Simulation summary

formula  symmetry  system  functional  remark  E_f [eV]
PdNi2S4  I41/amd  neutral Ni vacancy, relative to the pure elements, supercell of 28 atoms  N12  doubtful: it includes the strain energy of another functional's geometry  2.77
Mg2Cd3ZnSe6  Cm  neutral native Mg interstitial, relative to the pure elements, supercell of 36 atoms  PET-OMat-S (machine-learned potential)  -  0.57
CsAuTe2Se  C2/c  neutral Cs vacancy, relative to the pure elements, supercell of 40 atoms  r²SCAN+rVV10  -  3.54
VH4O2Cl2  C2/m  neutral Cl interstitial, 45-atom cell, from the pure elements  DFT-PBEsol  not the ground state; doubtful: the cell isn't fully relaxed  -1.31
Hf2AlN  R-3m  neutral Al interstitial, 28-atom cell, from the pure elements  optB86b-vdW  doubtful: it includes the strain energy of another functional's geometry  2.26
Hf2Se3Te  C2/m  neutral interstitial O atom, relative to the pure elements, supercell of 24 atoms  DFT-r2SCAN  doubtful: it includes the strain energy of another functional's geometry  -1.56
Pd6AuCu2Sn3  Pmmm  neutral Cu antisite on the Sn site (next to 2 Au, 2 Cu and 8 Pd), relative to the pure elements, supercell of 24 atoms  optB88-vdW  doubtful: it includes the strain energy of another functional's geometry  -0.50
Ca3Rh8In  Cm  neutral Ca antisite on the Rh site (site 4 of 4), relative to the pure elements, supercell of 36 atoms  DFT-HSE06  doubtful: it includes the strain energy of another functional's geometry  1.12
SnGe5SSe5  Pm  neutral Se vacancy (site 5 of 5), relative to the pure elements, supercell of 24 atoms  MS-B86bl  doubtful: it includes the strain energy of another functional's geometry  2.12
SrZnB2O5  C2  neutral interstitial H atom, relative to the pure elements, supercell of 27 atoms  MACE-MPA-0 (machine-learned potential)  -  0.52
Sr2Au3Al4Sb  P-4m2  neutral Au vacancy (4-fold site), 30-atom cell, from the pure elements  MS1  doubtful: it includes the strain energy of another functional's geometry  1.24
ZrNb2N3  P-6m2  neutral Nb antisite on the Zr site, relative to the pure elements, supercell of 48 atoms  r²SCAN+rVV10  -  1.07
Au3Ag7Sn  P3m1  neutral Sn interstitial, 33-atom cell, from the pure elements  optB88-vdW  doubtful: it includes the strain energy of another functional's geometry  -0.52
Ca2Pt4ZnSn3  P-4m2  neutral Pt vacancy (site 2 of 3), relative to the pure elements, supercell of 30 atoms  MACE-MPA-0 (machine-learned potential)  -  0.75
Sr2AgCu3P4  P-4m2  neutral Cu vacancy (4-fold site), relative to the pure elements, supercell of 30 atoms  PET-MAD-S 1.6 (machine-learned potential)  -  0.77
MgCd2Se2Te  P3m1  neutral native Te interstitial, relative to the pure elements, supercell of 24 atoms  PET-OMAD-S (machine-learned potential)  -  1.90
Co2Ni3Al2  C2/m  neutral Ni vacancy (next to 4 Al, 5 Co and 3 Ni), 28-atom cell, from the pure elements  DFT-PBEsol  -  1.72
Mg3HfTi2N6  C2/m  neutral Mg vacancy (site 1 of 2), relative to the pure elements, supercell of 48 atoms  DFT-PBEsol  -  5.26
Zr2TiSe6  P-3m1  neutral Se vacancy (site 3 of 3), relative to the pure elements, supercell of 36 atoms  r²SCAN+D3(BJ)-ATM  -  3.79
MoCuAl10  P-1  neutral Al vacancy (next to 9 Al and 3 Cu), relative to the pure elements, supercell of 36 atoms  PET-MAD-S 1.6 (machine-learned potential)  -  0.46
Ti2MoC2Si  P3m1  neutral Mo-on-Ti antisite (site 3 of 4), 48-atom cell, from the pure elements  DFT-HSE06  doubtful: it includes the strain energy of another functional's geometry  1.77
ZrTiO4  I41md  neutral O vacancy (next to 2 Ti and 1 Zr), 36-atom cell, from the pure elements  SevenNet-l3i5 (machine-learned potential)  -  4.79
TiNbWN3  P-6  neutral interstitial O atom, relative to the pure elements, supercell of 36 atoms  BEEF-vdW  doubtful: it includes the strain energy of another functional's geometry  4.58
Hf2Pt3S7Se3  -  neutral Pt antisite on the Hf site (next to 1 S and 5 Se) in a sheet, relative to the pure elements, supercell of 30 atoms  DFT-HSE06  doubtful: it includes the strain energy of another functional's geometry  3.46